Simulation summary

r2SCAN run on MgCdO2 in R-3m finished: mean atomic volume = 11.2 Å³/atom
r2SCAN+D3(BJ) run on orthorhombic Mg2CdSe3 in Immm, orthorhombic finished: mean atomic volume = 21.0 Å³/atom
HSE06+D3(BJ) run on trigonal Sn3NbS8 in P-3m1, trigonal, at 0.5 GPa finished: mean atomic volume = 21.0 Å³/atom
r2SCAN+rVV10 run on monoclinic PdGeS2Se in C2/m, monoclinic finished: mean atomic volume = 22.4 Å³/atom